Calculated properties

[r2SCANh] lithium beryllium tin arsenide LiBe7Sn8As16 in I-4, No. 82: mean atomic volume = 22 Å³ per atom
[r2SCAN] ScCu5Ga7 intermetallic in Imm2, No. 44: mean atomic volume = 14 Å³ per atom
[r2SCAN] Zr3AsN in Cmcm, No. 63: mean atomic volume = 17 Å³ per atom
[r2SCAN] cobalt manganese antimonide Co2MnSb in P4/mmm, No. 123: modulus of rigidity = 88 GPa, Young's modulus E = 226 GPa
[r2SCAN] strontium tantalum oxide Sr6TaO8 in Fm-3m, No. 225: heat of formation = -3.0 eV per atom
[r2SCAN] yttrium bismuth oxide Y3BiO6 in R-3, No. 148: heat of formation = -3.1 eV per atom
[r2SCAN] lanthanum tungsten nitride La2WN3 in C2/m, No. 12, neutral nitrogen vacancy, N-rich growth conditions: E_f = 2.5 eV
[r2SCAN] potassium technetium arsenide KTc3As2 in C2/m, No. 12: heat of formation = -0.3 eV per atom